Computed values

formula	system	functional	remark	G(reactant complex) − G(separated reactants) at 25 °C [kJ/mol]	G(TS1) − G(separated reactants) for Si–F bond formation with H transfer at 25 °C [kJ/mol]	free energy ΔG of the reaction intermediate referenced to infinitely separated reactants (adduct, 25 °C) [kJ/mol]	Gibbs free energy ΔG at 25 °C of the second transition state, involving cleavage of the Si–O bond and 2 hydrogen transfers, referenced to infinitely separated reactants [kJ/mol]	relative free energy of the product complex (PC) at 25 °C, with the sum of the isolated reactants set to zero [kJ/mol]
H₂F₃⁻-induced splitting of Si(OSiH₃)₂F-OSiH₃ (SiO₂ model cluster) at its Si–O bond under aqueous conditions	associative pathway, 3 additional explicit waters, etchant concentration 1 mol/L	LC-ωPBE-D3(BJ)/SMD//B3LYP-D4	this method missed its lab check	32.4	51.3	23.3	54.9	12.7